| Crystal | Space group | Theory | ΔE_mix vs. R3c BiAlO3 and R3c BiScO3 [meV/atom] |
|---|---|---|---|
| AlBi2O6Sc | No. 146 | WC | 6.356 |